Crystal	Case	Functional	Remark	Result
amorphous multicomponent oxide with In, Ga and Zn cations in a mole ratio of 2:1:2	O atom (bonded to 2 In and 1 Ga; 3.36 Å from the defect) at an O vacancy (charge 0; the missing O was bonded to 1 In, 1 Ga and 1 Zn; nearest metals Ga at 1.6 Å, Zn at 1.6 Å, In at 2.0 Å, In at 3.5 Å and Ga at 3.6 Å)	HSE06 on r2SCAN geometries	such values missed their lab check; a learned potential made the glass	C_Q(¹⁷O) 5.53 MHz
amorphous multicomponent oxide with In, Ga and Zn cations in a mole ratio of 2:1:1	O atom (bonded to 2 In, 1 Ga and 1 Zn; 3.26 Å from the defect) at interstitial H (charge -1; as H on metal; nearest metals Zn at 1.5 Å, Ga at 2.1 Å, In at 2.6 Å, In at 3.2 Å and Ga at 3.5 Å)	r2SCAN	such values missed their lab check; a learned potential made the glass; usually not the lowest form at this charge	C_Q(¹⁷O) -3.96 MHz; η (EFG) 0.68
amorphous multicomponent oxide with In, Ga and Zn cations in a mole ratio of 5:1:6	O atom (bonded to 1 In, 1 Ga and 2 Zn; 2.74 Å from the defect) at an O vacancy (charge 0; the missing O was bonded to 2 In and 2 Zn; nearest metals Zn at 1.7 Å, In at 1.8 Å, In at 2.0 Å, Zn at 2.4 Å and Zn at 3.1 Å)	HSE06 on r2SCAN geometries	such values missed their lab check; a learned potential made the glass	C_Q(¹⁷O) 2.82 MHz
InGaZnO4 (amorphous, low density, 5.53 g/cm³)	O atom (bonded to 1 In, 1 Ga and 2 Zn; 3.06 Å from the defect) at an O vacancy holding one H (charge +1; as H on metal; the missing O was bonded to 2 In and 1 Ga; nearest metals In at 2.1 Å, In at 2.2 Å, Ga at 2.9 Å, Zn at 3.8 Å and Zn at 4.1 Å)	r2SCAN	such values missed their lab check; a learned potential made the glass	C_Q(¹⁷O) -1.14 MHz; η (EFG) 0.71
amorphous Ga-Zn oxide (Ga:Zn = 2:1)	O atom (bonded to 3 Ga; 2.60 Å from the defect) at an O vacancy holding one H (charge -1; as H on metal; the missing O was bonded to 2 Ga and 2 Zn; nearest metals Ga at 1.1 Å, Ga at 1.7 Å, Zn at 2.5 Å, Ga at 3.2 Å and Zn at 3.4 Å)	r2SCAN	such values missed their lab check; a learned potential made the glass; metals trap two of the electrons, and in HSE06 such forms are almost never as stable as charge +1; includes a lasting rearrangement of the glass	C_Q(¹⁷O) 5.38 MHz; η (EFG) 0.43
amorphous gallium zinc oxide with an atomic Ga:Zn ratio of 1:5	O atom (bonded to 3 Zn; 3.05 Å from the defect) at an O vacancy (charge 0; the missing O was bonded to 4 Zn; nearest metals Zn at 1.5 Å, Zn at 1.7 Å, Zn at 2.0 Å, Zn at 2.1 Å and Zn at 2.8 Å)	r2SCAN	such values missed their lab check; a learned potential made the glass	C_Q(¹⁷O) 4.89 MHz; η (EFG) 0.26
amorphous multicomponent oxide with In, Ga and Zn cations in a mole ratio of 1:1:2	O atom (bonded to 4 Zn at 1.94 to 2.01 Å), pristine structure from quench run 3	LAK on r2SCAN geometries	such values missed their lab check; a learned potential made the glass; the sign means little, as η is near 1	C_Q(¹⁷O) -1.62 MHz
amorphous multicomponent oxide with In, Ga and Zn cations in a mole ratio of 1:3:6	O atom (bonded to 1 Ga and 3 Zn; 2.61 Å from the defect) at interstitial H (charge -1; as H on metal; nearest metals Zn at 1.6 Å, Zn at 1.7 Å, Ga at 2.3 Å, Zn at 2.8 Å and In at 3.1 Å)	HSE06 on r2SCAN geometries	such values missed their lab check; a learned potential made the glass; usually not the lowest form at this charge	C_Q(¹⁷O) 2.99 MHz
amorphous multicomponent oxide with In, Ga and Zn cations in a mole ratio of 5:1:3	O atom (bonded to 2 In and 1 Zn; to 2 In, 1 Ga and 1 Zn without the defect; 1.68 Å from the defect) at an O vacancy holding one H (charge +1; as H on metal; the missing O was bonded to 3 In and 1 Zn; nearest metals In at 2.0 Å, In at 2.2 Å, Zn at 2.2 Å, In at 2.7 Å and In at 3.5 Å)	HSE06 on r2SCAN geometries	such values missed their lab check; a learned potential made the glass	C_Q(¹⁷O) 3.11 MHz
amorphous In-Ga-Zn oxide (In:Ga:Zn = 2:1:3)	O atom (bonded to 1 In, 1 Ga and 1 Zn at 1.82 to 2.17 Å), defect-free, quenched sample 2	HSE06 on r2SCAN geometries	such values missed their lab check; a learned potential made the glass; the sign means little, as η is near 1	C_Q(¹⁷O) 3.85 MHz
amorphous indium gallium oxide with an atomic In:Ga ratio of 1:5	O atom (bonded to 1 In and 2 Ga at 1.85 to 2.13 Å) (the 2nd highest in coupling of 3 such), pristine structure from quench run 2	HSE06 on r2SCAN geometries	such values missed their lab check; a learned potential made the glass	C_Q(¹⁷O) 5.88 MHz
amorphous Ga-Zn oxide (Ga:Zn = 1:2)	O atom (bonded to 1 Ga and 3 Zn; 3.25 Å from the defect) at interstitial H (charge -1; as a hydroxyl; nearest metals Ga at 2.4 Å, Zn at 2.5 Å, Zn at 2.5 Å, Zn at 2.6 Å and Zn at 3.0 Å)	HSE06 on r2SCAN geometries	such values missed their lab check; a learned potential made the glass; it may ionize in a larger cell; metals trap two of the electrons, and in HSE06 such forms are almost never as stable as charge +1	C_Q(¹⁷O) 2.08 MHz
amorphous multicomponent oxide with In, Ga and Zn cations in a mole ratio of 1:1:4	O atom (bonded to 2 Ga and 1 Zn; 2.65 Å from the defect) at interstitial H (charge -1; as a hydroxyl; nearest metals Ga at 2.5 Å, Zn at 2.6 Å, Zn at 2.6 Å, In at 2.6 Å and Zn at 2.7 Å)	HSE06 on r2SCAN geometries	such values missed their lab check; a learned potential made the glass; it may ionize in a larger cell; metals trap two of the electrons, and in HSE06 such forms are almost never as stable as charge +1	C_Q(¹⁷O) 5.62 MHz
amorphous In-Ga oxide (In:Ga = 3:1)	O atom (bonded to 3 In and 1 Ga at 1.86 to 2.55 Å), defect-free, quenched sample 3	LAK on r2SCAN geometries	such values missed their lab check; a learned potential made the glass	C_Q(¹⁷O) -2.67 MHz
amorphous-phase Ga2O3	O atom (bonded to 3 Ga; 3.27 Å from the defect) (the higher in coupling of 2 such) at interstitial H (charge +1; as a hydroxyl; nearest metals Ga at 2.4 Å, Ga at 2.5 Å, Ga at 2.6 Å, Ga at 2.7 Å and Ga at 3.2 Å)	r2SCAN	such values missed their lab check; a learned potential made the glass	C_Q(¹⁷O) 4.85 MHz; η (EFG) 0.08
amorphous multicomponent oxide with In, Ga and Zn cations in a mole ratio of 1:3:2	O atom (bonded to 1 In, 2 Ga and 1 Zn; to 2 In and 2 Ga without the defect; 3.39 Å from the defect) at an O vacancy (charge +2; the missing O was bonded to 1 In, 1 Ga and 1 Zn; nearest metals Zn at 2.4 Å, In at 2.5 Å, Ga at 2.8 Å, Zn at 3.1 Å and Zn at 3.3 Å)	HSE06 on r2SCAN geometries	such values missed their lab check; a learned potential made the glass	C_Q(¹⁷O) 2.99 MHz
amorphous multicomponent oxide with In, Ga and Zn cations in a mole ratio of 3:1:2	O atom (bonded to 1 In, 1 Ga and 1 Zn; 2.87 Å from the defect) at interstitial H (charge +1; as a hydroxyl; nearest metals Zn at 2.3 Å, Zn at 2.5 Å, Zn at 2.5 Å, In at 2.6 Å and In at 2.7 Å)	HSE06 on r2SCAN geometries	such values missed their lab check; a learned potential made the glass; the sign means little, as η is near 1	C_Q(¹⁷O) -5.43 MHz
amorphous indium zinc oxide with an atomic In:Zn ratio of 1:3	O atom (bonded to 1 In and 3 Zn at 1.97 to 2.11 Å), pristine structure from quench run 1	LAK on r2SCAN geometries	such values missed their lab check; a learned potential made the glass	C_Q(¹⁷O) -2.23 MHz
amorphous multicomponent oxide with In, Ga and Zn cations in a mole ratio of 2:2:1	O atom (bonded to 1 In, 2 Ga and 1 Zn; 2.84 Å from the defect) at interstitial H (charge +1; as a hydroxyl; nearest metals Zn at 2.4 Å, In at 2.4 Å, Zn at 2.6 Å, Ga at 2.7 Å and Zn at 2.9 Å)	r2SCAN	such values missed their lab check; a learned potential made the glass	C_Q(¹⁷O) 2.79 MHz; η (EFG) 0.36
amorphous multicomponent oxide with In, Ga and Zn cations in a mole ratio of 10:1:1	O atom (bonded to 2 In and 2 Zn; 3.97 Å from the defect) at an O vacancy (charge +2; the missing O was bonded to 2 In and 1 Ga; nearest metals In at 2.0 Å, In at 2.2 Å, Ga at 2.3 Å, In at 3.6 Å and Zn at 3.8 Å)	LAK on r2SCAN geometries	such values missed their lab check; a learned potential made the glass; includes a lasting rearrangement of the glass	C_Q(¹⁷O) 2.17 MHz
amorphous gallium zinc oxide with an atomic Ga:Zn ratio of 5:1	O atom (bonded to 3 Ga at 1.87 to 1.89 Å), pristine structure from quench run 1	HSE06 on r2SCAN geometries	such values missed their lab check; a learned potential made the glass	C_Q(¹⁷O) 6.50 MHz
amorphous In-Ga oxide (In:Ga = 2:1)	O atom (bonded to 3 In and 1 Ga at 1.90 to 2.43 Å), defect-free, quenched sample 1	HSE06 on r2SCAN geometries	such values missed their lab check; a learned potential made the glass	C_Q(¹⁷O) -3.19 MHz